formula; symmetry; system; functional; lattice thermal conductivity within one 100 nm grain (a) [W/(m K)]; lattice thermal conductivity within one 100 nm grain (b) [W/(m K)]; lattice thermal conductivity within one 100 nm grain (c) [W/(m K)]
BaGaAlSe4; P4/nbm; at 300 K; r2SCAN+rVV10; 1.3; 1.3; 3.3
CaIr2P2; P3221; at 300 K; DFT (r2SCAN); 2.3; 2.3; 4.2
PtRhF6; P-1; at 600 K; DFT (r2SCAN); 4.4; 3.6; 5.5
GaAlSe3; Cc; at 600 K; r2SCAN+rVV10; 2.0; 1.6; 2.3
CaBi2SnO8; Cmmm; at 300 K; DFT (r2SCAN); 7.1; 5.4; 8.4
Ca2SiB2O7; P-421m; at 600 K; DFT (r2SCAN); 4.7; 4.7; 3.3
BaCaZnBi2; Cmc21; at 600 K; r2SCAN+rVV10; 0.85; 0.66; 0.51
PdAlCr4S8; I-4m2; at 300 K; DFT (r2SCAN); 4.7; 4.7; 4.0
La2Zr2O7; C2/m; at 600 K; DFT (r2SCAN); 2.5; 1.9; 2.1
Sr4HfO6; R-3c; at 300 K; DFT (r2SCAN); 2.0; 2.0; 3.0
Ba3NbP3O; Pnma; at 600 K; r2SCAN+rVV10; 1.1; 1.1; 0.61
Nd3NiGaS7; P63; at 300 K; DFT (r2SCAN); 0.98; 0.98; 1.7
K2Pd3S4; Fddd; at 300 K; DFT (r2SCAN); 1.7; 1.8; 0.28
Ba3Te2Se; P-3m1; at 600 K; r2SCAN+rVV10; 1.9; 1.9; 2.0
Mg7NiO8; P4/mmm; at 600 K; r2SCAN+U; 9.6; 9.6; 8.6
BaTa2O6; Pbam; at 600 K; DFT (r2SCAN); 1.5; 1.3; 4.7